DFT results

Sr2CoUO6 (space group P21/c); r2SCAN+U; E_hull: 12 meV/atom; crystal density: 6.82 g/cc
ScAsO3 (space group R3m); r2SCAN meta-GGA; E_hull: 29 meV/atom; cohesive energy: 5.62 eV/atom; crystal density: 3.84 g/cc